HSE06 hybrid DFT run on Al₂YSi₂ (C2/m) finished: electronic density of states near the Fermi level (within about 0.2 eV) = 0.493 states/eV per atom
PET-OMat-S (machine-learned potential) run on BiCa₂Ba₂Te₂Br (I4/mmm) (remark: doubtful: the cell and its end members may not have kept one structure) finished: alloy formation enthalpy from the I4/mmm parent compounds Ba₄BiTe₂Br and Ca₄BiTe₂Br = 60.82 meV atom⁻¹
r2SCAN meta-GGA run on NiPdSi (P4/nmm), in the unit cell of PdNiGe finished: ρ_0λ along c = 31.63 10⁻¹⁶ Ω m²
bond-order (force field) run on Cd₅Se₃Te₂ (R3m), ε_[0001] = -0.75%, uniaxial finished: E_strained − E_unstrained = 0.305 meV atom⁻¹, σ (uniaxial, tension positive) = -0.433 GPa
DFT-LDA run on TiZr₂Mg (P4/mmm) (remark: doubtful) finished: average band velocity magnitude at E_F = 2.960 10⁵ m/s
DFT (PBEsol) run on YScIn2N4 (R3m) finished: conduction-band effective mass = 0.38 mₑ
rVV10 run on AlGaS₂Se (Cm) finished: computed min. direct gap = 1.648 eV
DFT (PBEsol) run on BaRh2Sn (R-3m), -1.5% uniaxial strain along [0001] finished: cell volume per atom = 24 Å3/atom